Computed values

Crystal & System & Theory & Remark & Result \\
\hline
the reaction O3* → O2* + O* on Ru(0001) precovered with 1.9 (MeCp) per nm² & 1.59 nm² cell & rev-vdW-DF2 & this method missed its lab check on clean surfaces' barriers; an adsorbed state may be short-lived; no saddle, as the path falls straight to the products; a reactant or product has no intact minimum & ΔE from the separately adsorbed products to the top of the proposed path 2.77 eV \\
SiH$_{3}$CH$_{3}$(a) → SiH$_{2}$CH$_{3}$(a) + H(a) on Si-terminated TaSi$_{2}$(10$\bar{1}$2) predosed to a coverage of 6.5 I atoms/nm² & 1.53 nm² of surface per periodic cell & RPBE//rev-vdW-DF2 & an adsorbed state may be short-lived; the surface itself rearranges; the barrier may be far too high, as the path may not begin at the reactant's lowest pose; the layer rearranges into a higher form than its reference, and a lower one may exist; the search may have missed a lower arrangement of the layer; the barrier may be far too high, as the top wasn't joined to the reactant; getting through the layer probably has a higher barrier; no saddle, as the path falls straight to the products & ΔE from the separately adsorbed products to the top of the proposed path 0.46 eV \\
SiH$_{4}$* → SiH$_{3}$* + H* over RuSi(110) in the CsCl structure type, Ru/Si-terminated, carrying 16.5 Ru/nm² & 0.97 nm² of surface per periodic cell & RPBE//rev-vdW-DF2 & the program warned about an electronic state; no saddle, as the path falls straight to the products; a reactant or product has no intact minimum; further bonds break past the saddle & ΔE from the separately adsorbed products to the top of the proposed path 0.22 eV; apparent barrier along the proposed path, referenced to the gas-phase reactant -1.98 eV \\
the reaction SiH4* → SiH3* + H* on Mo(110) precovered with 1.7 acac per nm² & 1.75 nm² cell, acac: acetylacetonate & RPBE//rev-vdW-DF2 & an adsorbed state may be short-lived; the search may have missed a lower arrangement of the layer; no saddle, as the path falls straight to the products; the top lies below the separated reactants or products & ΔE from the separately adsorbed products to the top of the proposed path 0.66 eV \\